{"compound": "an isolated pair of neutral Nb and Ba atoms", "system": "lowest electronic state found, classical scattering by the repulsive part of the potential, by centre-of-mass energy", "method": "scalar-relativistic LDA", "remark": "not checked against measurements", "cross section for momentum transfer at an energy of 100 eV [Å²]": 5.54, "cross section for momentum transfer at an energy of 300 eV [Å²]": 3.54, "cross section for momentum transfer at an energy of 1000 eV [Å²]": 1.93, "cross section for momentum transfer at an energy of 3000 eV [Å²]": 1.04}
{"compound": "an isolated pair of neutral Si and Tl atoms", "system": "lowest electronic state found, classical scattering by the repulsive part of the potential, by centre-of-mass energy", "method": "scalar-relativistic CCSD(T)", "remark": "not checked against measurements", "cross section for momentum transfer at an energy of 100 eV [Å²]": 4.19, "cross section for momentum transfer at an energy of 300 eV [Å²]": 2.60, "cross section for momentum transfer at an energy of 1000 eV [Å²]": 1.38}
{"compound": "pair of neutral Sb and Ba atoms in vacuum", "system": "lowest state found, classical two-body scattering using the repulsive portion of V(R), COM collision energy", "method": "scalar-relativistic MP2", "remark": "not checked against measurements", "cross section for momentum transfer at an energy of 100 eV [Å²]": 6.35, "cross section for momentum transfer at an energy of 300 eV [Å²]": 3.92, "cross section for momentum transfer at an energy of 1000 eV [Å²]": 2.17, "cross section for momentum transfer at an energy of 3000 eV [Å²]": 1.14}
{"compound": "an isolated pair of neutral B and Ar atoms", "system": "lowest electronic state found, classical scattering by the repulsive part of the potential, by centre-of-mass energy", "method": "scalar-relativistic MP2", "remark": "not checked against measurements", "cross section for momentum transfer at an energy of 100 eV [Å²]": 2.07, "cross section for momentum transfer at an energy of 300 eV [Å²]": 1.02, "cross section for momentum transfer at an energy of 1000 eV [Å²]": 0.393, "cross section for momentum transfer at an energy of 3000 eV [Å²]": 0.144}
{"compound": "pair of neutral Ga and Ru atoms in vacuum", "system": "lowest state found, classical two-body scattering using the repulsive portion of V(R), COM collision energy", "method": "scalar-relativistic LDA", "remark": "not checked against measurements", "cross section for momentum transfer at an energy of 100 eV [Å²]": 4.16, "cross section for momentum transfer at an energy of 300 eV [Å²]": 2.64, "cross section for momentum transfer at an energy of 1000 eV [Å²]": 1.45, "cross section for momentum transfer at an energy of 3000 eV [Å²]": 0.789}
{"compound": "pair of neutral Zr and Ba atoms in vacuum", "system": "lowest state found, classical two-body scattering using the repulsive portion of V(R), COM collision energy", "method": "scalar-relativistic CCSD(T)", "remark": "not checked against measurements; less sure, as one determinant describes the pair poorly", "cross section for momentum transfer at an energy of 100 eV [Å²]": 5.84, "cross section for momentum transfer at an energy of 300 eV [Å²]": 3.64, "cross section for momentum transfer at an energy of 1000 eV [Å²]": 1.95, "cross section for momentum transfer at an energy of 3000 eV [Å²]": 1.04}
{"compound": "pair of neutral Co and Te atoms in vacuum", "system": "lowest state found, classical two-body scattering using the repulsive portion of V(R), COM collision energy", "method": "scalar-relativistic ωB97M-V", "remark": "not checked against measurements", "cross section for momentum transfer at an energy of 100 eV [Å²]": 4.39, "cross section for momentum transfer at an energy of 300 eV [Å²]": 2.80, "cross section for momentum transfer at an energy of 1000 eV [Å²]": 1.51, "cross section for momentum transfer at an energy of 3000 eV [Å²]": 0.801}
{"compound": "an isolated pair of neutral As and In atoms", "system": "lowest electronic state found, classical scattering by the repulsive part of the potential, by centre-of-mass energy", "method": "scalar-relativistic ωB97M-V", "remark": "not checked against measurements", "cross section for momentum transfer at an energy of 100 eV [Å²]": 4.55, "cross section for momentum transfer at an energy of 300 eV [Å²]": 2.94, "cross section for momentum transfer at an energy of 1000 eV [Å²]": 1.65, "cross section for momentum transfer at an energy of 3000 eV [Å²]": 0.863}
{"compound": "pair of neutral Zn and Te atoms in vacuum", "system": "lowest state found, classical two-body scattering using the repulsive portion of V(R), COM collision energy", "method": "scalar-relativistic Hartree-Fock", "remark": "not checked against measurements", "cross section for momentum transfer at an energy of 100 eV [Å²]": 4.45, "cross section for momentum transfer at an energy of 300 eV [Å²]": 2.87, "cross section for momentum transfer at an energy of 1000 eV [Å²]": 1.61, "cross section for momentum transfer at an energy of 3000 eV [Å²]": 0.842}
{"compound": "pair of neutral Cl and Zn atoms in vacuum", "system": "lowest state found, classical two-body scattering using the repulsive portion of V(R), COM collision energy", "method": "scalar-relativistic LDA", "remark": "not checked against measurements", "cross section for momentum transfer at an energy of 100 eV [Å²]": 3.15, "cross section for momentum transfer at an energy of 300 eV [Å²]": 1.86, "cross section for momentum transfer at an energy of 1000 eV [Å²]": 0.981, "cross section for momentum transfer at an energy of 3000 eV [Å²]": 0.469}
{"compound": "pair of neutral Xe and Au atoms in vacuum", "system": "lowest state found, classical two-body scattering using the repulsive portion of V(R), COM collision energy", "method": "scalar-relativistic CCSD(T)", "remark": "not checked against measurements", "cross section for momentum transfer at an energy of 100 eV [Å²]": 5.93, "cross section for momentum transfer at an energy of 300 eV [Å²]": 3.94}
{"compound": "pair of neutral Mg and As atoms in vacuum", "system": "lowest state found, classical two-body scattering using the repulsive portion of V(R), COM collision energy", "method": "scalar-relativistic CCSD(T)", "remark": "not checked against measurements; less sure, as one determinant describes the pair poorly", "cross section for momentum transfer at an energy of 100 eV [Å²]": 3.08, "cross section for momentum transfer at an energy of 300 eV [Å²]": 1.78, "cross section for momentum transfer at an energy of 1000 eV [Å²]": 0.885, "cross section for momentum transfer at an energy of 3000 eV [Å²]": 0.404}
{"compound": "an isolated pair of neutral Zr and Lu atoms", "system": "lowest electronic state found, classical scattering by the repulsive part of the potential, by centre-of-mass energy", "method": "scalar-relativistic LDA", "remark": "not checked against measurements", "cross section for momentum transfer at an energy of 100 eV [Å²]": 4.80, "cross section for momentum transfer at an energy of 300 eV [Å²]": 3.15, "cross section for momentum transfer at an energy of 1000 eV [Å²]": 1.82, "cross section for momentum transfer at an energy of 3000 eV [Å²]": 1.02}
{"compound": "pair of neutral Sn and La atoms in vacuum", "system": "lowest state found, classical two-body scattering using the repulsive portion of V(R), COM collision energy", "method": "scalar-relativistic r2SCAN", "remark": "not checked against measurements", "cross section for momentum transfer at an energy of 100 eV [Å²]": 6.06, "cross section for momentum transfer at an energy of 300 eV [Å²]": 3.77, "cross section for momentum transfer at an energy of 1000 eV [Å²]": 2.11, "cross section for momentum transfer at an energy of 3000 eV [Å²]": 1.13}
{"compound": "an isolated pair of neutral Tc and Bi atoms", "system": "lowest electronic state found, classical scattering by the repulsive part of the potential, by centre-of-mass energy", "method": "scalar-relativistic r2SCAN", "remark": "not checked against measurements", "cross section for momentum transfer at an energy of 100 eV [Å²]": 5.85, "cross section for momentum transfer at an energy of 300 eV [Å²]": 3.76, "cross section for momentum transfer at an energy of 1000 eV [Å²]": 2.13, "cross section for momentum transfer at an energy of 3000 eV [Å²]": 1.19}
{"compound": "pair of neutral H and Ge atoms in vacuum", "system": "lowest state found, classical two-body scattering using the repulsive portion of V(R), COM collision energy", "method": "scalar-relativistic CCSD(T)", "remark": "not checked against measurements", "cross section for momentum transfer at an energy of 100 eV [Å²]": 0.845, "cross section for momentum transfer at an energy of 300 eV [Å²]": 0.368, "cross section for momentum transfer at an energy of 1000 eV [Å²]": 0.132, "cross section for momentum transfer at an energy of 3000 eV [Å²]": 0.0414}
{"compound": "pair of neutral Se and Cs atoms in vacuum", "system": "lowest state found, classical two-body scattering using the repulsive portion of V(R), COM collision energy", "method": "scalar-relativistic CCSD(T)", "remark": "not checked against measurements", "cross section for momentum transfer at an energy of 100 eV [Å²]": 5.47, "cross section for momentum transfer at an energy of 300 eV [Å²]": 3.33}
{"compound": "pair of neutral Ag and Sn atoms in vacuum", "system": "lowest state found, classical two-body scattering using the repulsive portion of V(R), COM collision energy", "method": "scalar-relativistic PBE0", "remark": "not checked against measurements", "cross section for momentum transfer at an energy of 100 eV [Å²]": 5.37, "cross section for momentum transfer at an energy of 300 eV [Å²]": 3.52, "cross section for momentum transfer at an energy of 1000 eV [Å²]": 1.96, "cross section for momentum transfer at an energy of 3000 eV [Å²]": 1.07}
{"compound": "pair of neutral K and Ru atoms in vacuum", "system": "lowest state found, classical two-body scattering using the repulsive portion of V(R), COM collision energy", "method": "scalar-relativistic ωB97M-V", "remark": "not checked against measurements", "cross section for momentum transfer at an energy of 100 eV [Å²]": 3.88, "cross section for momentum transfer at an energy of 300 eV [Å²]": 2.40, "cross section for momentum transfer at an energy of 1000 eV [Å²]": 1.30, "cross section for momentum transfer at an energy of 3000 eV [Å²]": 0.638}
{"compound": "pair of neutral Al and Y atoms in vacuum", "system": "lowest state found, classical two-body scattering using the repulsive portion of V(R), COM collision energy", "method": "scalar-relativistic LDA", "remark": "not checked against measurements", "cross section for momentum transfer at an energy of 100 eV [Å²]": 3.85, "cross section for momentum transfer at an energy of 300 eV [Å²]": 2.15, "cross section for momentum transfer at an energy of 1000 eV [Å²]": 1.03, "cross section for momentum transfer at an energy of 3000 eV [Å²]": 0.479}
{"compound": "an isolated pair of neutral F and Al atoms", "system": "lowest electronic state found, classical scattering by the repulsive part of the potential, by centre-of-mass energy", "method": "scalar-relativistic PBE0", "remark": "not checked against measurements", "cross section for momentum transfer at an energy of 100 eV [Å²]": 2.11, "cross section for momentum transfer at an energy of 300 eV [Å²]": 1.10, "cross section for momentum transfer at an energy of 1000 eV [Å²]": 0.454, "cross section for momentum transfer at an energy of 3000 eV [Å²]": 0.180}
{"compound": "pair of neutral Ne and La atoms in vacuum", "system": "lowest state found, classical two-body scattering using the repulsive portion of V(R), COM collision energy", "method": "scalar-relativistic r2SCAN", "remark": "not checked against measurements", "cross section for momentum transfer at an energy of 100 eV [Å²]": 3.49, "cross section for momentum transfer at an energy of 300 eV [Å²]": 2.09, "cross section for momentum transfer at an energy of 1000 eV [Å²]": 1.06, "cross section for momentum transfer at an energy of 3000 eV [Å²]": 0.497}
{"compound": "pair of neutral V and Ru atoms in vacuum", "system": "lowest state found, classical two-body scattering using the repulsive portion of V(R), COM collision energy", "method": "scalar-relativistic PBE0", "remark": "not checked against measurements", "cross section for momentum transfer at an energy of 100 eV [Å²]": 3.54, "cross section for momentum transfer at an energy of 300 eV [Å²]": 2.33, "cross section for momentum transfer at an energy of 1000 eV [Å²]": 1.34, "cross section for momentum transfer at an energy of 3000 eV [Å²]": 0.696}
{"compound": "an isolated pair of neutral Be and Xe atoms", "system": "lowest electronic state found, classical scattering by the repulsive part of the potential, by centre-of-mass energy", "method": "scalar-relativistic CCSD(T)", "remark": "not checked against measurements", "cross section for momentum transfer at an energy of 100 eV [Å²]": 2.92, "cross section for momentum transfer at an energy of 300 eV [Å²]": 1.49}
{"compound": "pair of neutral Ni and Hg atoms in vacuum", "system": "lowest state found, classical two-body scattering using the repulsive portion of V(R), COM collision energy", "method": "scalar-relativistic LDA", "remark": "not checked against measurements", "cross section for momentum transfer at an energy of 100 eV [Å²]": 4.55, "cross section for momentum transfer at an energy of 300 eV [Å²]": 2.92, "cross section for momentum transfer at an energy of 1000 eV [Å²]": 1.65, "cross section for momentum transfer at an energy of 3000 eV [Å²]": 0.924}
{"compound": "an isolated pair of neutral Sc and Zr atoms", "system": "lowest electronic state found, classical scattering by the repulsive part of the potential, by centre-of-mass energy", "method": "scalar-relativistic r2SCAN", "remark": "not checked against measurements", "cross section for momentum transfer at an energy of 100 eV [Å²]": 4.01, "cross section for momentum transfer at an energy of 300 eV [Å²]": 2.47, "cross section for momentum transfer at an energy of 1000 eV [Å²]": 1.30, "cross section for momentum transfer at an energy of 3000 eV [Å²]": 0.634}
{"compound": "pair of neutral Be and I atoms in vacuum", "system": "lowest state found, classical two-body scattering using the repulsive portion of V(R), COM collision energy", "method": "scalar-relativistic CCSD(T)", "remark": "not checked against measurements", "cross section for momentum transfer at an energy of 100 eV [Å²]": 2.72, "cross section for momentum transfer at an energy of 300 eV [Å²]": 1.43, "cross section for momentum transfer at an energy of 1000 eV [Å²]": 0.627}
{"compound": "an isolated pair of neutral Ti and Cu atoms", "system": "lowest electronic state found, classical scattering by the repulsive part of the potential, by centre-of-mass energy", "method": "scalar-relativistic PBE0", "remark": "not checked against measurements", "cross section for momentum transfer at an energy of 100 eV [Å²]": 3.18, "cross section for momentum transfer at an energy of 300 eV [Å²]": 1.93, "cross section for momentum transfer at an energy of 1000 eV [Å²]": 1.03, "cross section for momentum transfer at an energy of 3000 eV [Å²]": 0.531}
{"compound": "an isolated pair of neutral Rb and W atoms", "system": "lowest electronic state found, classical scattering by the repulsive part of the potential, by centre-of-mass energy", "method": "scalar-relativistic CCSD(T)", "remark": "not checked against measurements; less sure, as one determinant describes the pair poorly", "cross section for momentum transfer at an energy of 100 eV [Å²]": 5.13, "cross section for momentum transfer at an energy of 300 eV [Å²]": 3.26, "cross section for momentum transfer at an energy of 1000 eV [Å²]": 1.83}
{"compound": "pair of neutral Cd and Pt atoms in vacuum", "system": "lowest state found, classical two-body scattering using the repulsive portion of V(R), COM collision energy", "method": "scalar-relativistic LDA", "remark": "not checked against measurements", "cross section for momentum transfer at an energy of 100 eV [Å²]": 5.49, "cross section for momentum transfer at an energy of 300 eV [Å²]": 3.62, "cross section for momentum transfer at an energy of 1000 eV [Å²]": 2.10, "cross section for momentum transfer at an energy of 3000 eV [Å²]": 1.19}
{"compound": "pair of neutral Li and Hf atoms in vacuum", "system": "lowest state found, classical two-body scattering using the repulsive portion of V(R), COM collision energy", "method": "scalar-relativistic CCSD(T)", "remark": "not checked against measurements", "cross section for momentum transfer at an energy of 100 eV [Å²]": 2.13, "cross section for momentum transfer at an energy of 300 eV [Å²]": 1.12, "cross section for momentum transfer at an energy of 1000 eV [Å²]": 0.506, "cross section for momentum transfer at an energy of 3000 eV [Å²]": 0.214}
{"compound": "pair of neutral V and Au atoms in vacuum", "system": "lowest state found, classical two-body scattering using the repulsive portion of V(R), COM collision energy", "method": "scalar-relativistic PBE0", "remark": "not checked against measurements", "cross section for momentum transfer at an energy of 100 eV [Å²]": 4.33, "cross section for momentum transfer at an energy of 300 eV [Å²]": 2.77, "cross section for momentum transfer at an energy of 1000 eV [Å²]": 1.58, "cross section for momentum transfer at an energy of 3000 eV [Å²]": 0.856}